DFT results

The (010) surface plane of MgCoAs in Pnma (7.9 Å thick) was studied in DFT-PBEsol, where its density of states within about 0.2 eV of the Fermi energy equals 0.675 states/eV per atom. Within vdW-DF, the (110) surface plane of ScHfCuGa in F-43m (6.9 Å thick) is found to have a density of states within about 0.2 eV of the Fermi energy of 1.080 states/eV per atom and a maximum local spin moment of 0.000 μB. Within DFT-r2SCAN, a (101) slab of Ta4FeRh (thickness ≈ 8 Å, Ru substituted for the outermost Fe) is found to have a density of states within about 0.2 eV of the Fermi energy of 1.067 states/eV per atom. V3Cu in Cmmm was studied in optB88-vdW, where its density of states within about 0.2 eV of the Fermi energy equals 0.929 states/eV per atom and its average Fermi velocity equals 3.242 10⁵ m/s. Within TM, a (110) slab of Nb2IrPd (thickness ≈ 8 Å, Ta substituted for the outermost Nb) is found to have a density of states within about 0.2 eV of the Fermi energy of 0.828 states/eV per atom. A sheet of Nb2WS6 in C2/m (1 layer) was studied in rVV10 (remark: doubtful), where its density of states within about 0.2 eV of the Fermi energy equals 0.411 states/eV per atom. LaYAgAl in F-43m was studied in DFT-HSE06, where its density of states within about 0.2 eV of the Fermi energy equals 0.659 states/eV per atom and its average Fermi velocity equals 2.999 10⁵ m/s. AuCu in Pm-3m was studied in DFT-PBEsol, where its density of states within about 0.2 eV of the Fermi energy equals 0.301 states/eV per atom and its average Fermi velocity equals 10.91 10⁵ m/s. Within BEEF-vdW, BaZn2Sb2 in P4/nmm (remark: doubtful) is found to have a density of states within about 0.2 eV of the Fermi energy of 0.354 states/eV per atom. Within MVS, the (110) surface plane of Ba5Ca in Amm2 (9.1 Å thick) is found to have a density of states within about 0.2 eV of the Fermi energy of 1.483 states/eV per atom. The (001) surface of BaCa2Sn in Cmcm (9.0 Å film) was studied in DFT-r2SCAN, where its density of states within about 0.2 eV of the Fermi energy equals 1.146 states/eV per atom. NiCuAl4 in P-3m1 was studied in DFT-PBEsol, where its density of states within about 0.2 eV of the Fermi energy equals 0.362 states/eV per atom.